First-principles data

- low-density amorphous InGaZnO₄ (4.75 g/cm³), Ga atom (bonded to 3 O; to 4 O without the defect; 1.74 Å from the defect) at an O vacancy (charge 0; the missing O was bonded to 2 In and 1 Ga; nearest metals In at 1.7 Å, Ga at 1.7 Å, In at 1.8 Å, Zn at 3.4 Å and In at 3.8 Å): HSE06 on r2SCAN geometries (remark: such values missed their lab check; a learned potential made the glass) C_Q(⁷¹Ga) 22.3 MHz